Calculated properties

GeNiO3 [No. 148], (11-20) facet, 7.4 Å thick film / DFT-HSE06 / mean distance to the nearest neighbour: 1.845 Å / distance between the film's outermost nuclei: 6.990 Å / shortest distance between two atoms: 1.720 Å
ScTlGeCl6, (11-20) film, about 10 Å thick (on the ordered crystal's own axes), with F for the outermost Cl / DFT-PBEsol / mean distance to the nearest neighbour: 2.403 Å / height between the outermost atoms: 8.842 Å / distance from a replaced site to the nearest atom of the rest of the film: 1.878 Å
MoNb3Ru2, (010)-oriented slab, roughly 13 Å in thickness, a {110} face of the cubic parent, outermost ruthenium substituted with nickel / DFT-PBEsol / mean distance to the nearest neighbour: 2.634 Å / height between the outermost atoms: 11.01 Å / distance from a replaced site to the nearest atom of the rest of the film: 2.518 Å
BaNiSn [No. 198], (110) facet, 9.7 Å thick film / DFT-r2SCAN / mean distance to the nearest neighbour: 2.646 Å / distance between the film's outermost nuclei: 8.847 Å / shortest distance between two atoms: 2.436 Å
Ga2Sr2Zn [No. 12], (010) facet, 7.1 Å thick film / DFT-PBEsol / mean distance to the nearest neighbour: 2.814 Å / distance between the film's outermost nuclei: 4.960 Å / shortest distance between two atoms: 2.423 Å
Zr2Nb, (100) film, about 8 Å thick, with Mo for the outermost Nb / DFT-PBEsol / mean distance to the nearest neighbour: 2.820 Å / height between the outermost atoms: 6.428 Å / distance from a replaced site to the nearest atom of the rest of the film: 2.522 Å
K2NaZnF6 [Fm-3m], (110) surface, 8.8 Å film / DFT-r2SCAN / mean distance to the nearest neighbour: 2.122 Å / distance between the film's outermost nuclei: 8.215 Å / shortest distance between two atoms: 1.876 Å
Hg2MgSSe2 [No. 36], (110) facet, 12.6 Å thick film / DFT-HSE06 / mean distance to the nearest neighbour: 2.503 Å / distance between the film's outermost nuclei: 10.99 Å / shortest distance between two atoms: 2.371 Å